{"formula": "RbCdAs", "sg": "P4/nmm", "xc": "r²SCAN+rVV10", "magnetic moment [μ_B/atom]": 0.00}
{"formula": "La2Er2Mg2InAl", "sg": "#115", "xc": "r2SCAN", "remark": "4f moments left out", "magnetic moment [μ_B/atom]": 0.00}
{"formula": "MnFeO2(OH)", "sg": "#61", "xc": "r²SCAN+U+rVV10", "magnetic moment [μ_B/atom]": 0.00}
{"formula": "Mn4Ir3Ga", "sg": "I-4m2", "xc": "r2SCAN", "magnetic moment [μ_B/atom]": 0.00}
{"formula": "Sc2Ge2Te5", "sg": "#8", "xc": "r²SCAN+rVV10", "magnetic moment [μ_B/atom]": 0.00}
{"formula": "NaCu2Se2", "sg": "I4/mmm", "xc": "r²SCAN+rVV10", "magnetic moment [μ_B/atom]": 0.00}
{"formula": "ZrNb2O7", "sg": "#8", "xc": "r²SCAN+rVV10", "magnetic moment [μ_B/atom]": 0.00}
{"formula": "Li3Co3Ga4", "sg": "P-3", "xc": "r2SCAN", "remark": "the magnetic order is undecided", "magnetic moment [μ_B/atom]": 0.52}